Calculated properties

Formula  Symmetry  Method  Remark  Energy relative to the composition-weighted average of Fe3Pd5 and Fe3Ni5 in their Cmmm forms [meV/atom]
PdNi4Fe3  Cmmm  optPBE-vdW  doubtful: it includes the strain energy of another functional's geometry  16.89
Pd3Ni2Fe3  Cmmm  RPA@PBEsol  doubtful: it includes the strain energy of another functional's geometry  23.02